First-principles data

Task: estimate the r2SCAN result for Li2Mg11Cd4Ge2Te18 (C222).
Answer: compression modulus 36 GPa